First-principles data

We ran DFT-PBEsol on Sb substituting for S in MgBe4SSe4 (Imm2) (1 in 5) and found that its calculated widest gap near the Fermi level is 1.556 eV and its calculated gap between filled and empty levels is 0.420 eV.

We ran DFT-PBEsol on zinc substituting for gallium in AlAsBiGa (R3m) (on 1 of 7 sublattice sites) and found that its lattice constant a is 4.200 Å, its lattice constant c is 21.12 Å, its mean distance from the doped site to its 4 nearest neighbours is 2.577 Å and its change in volume per atom is -0.768 %.